First-principles data

Al2GeTe [I-42d] / HSE06+D3 / mean atomic volume 25.7 A^3/atom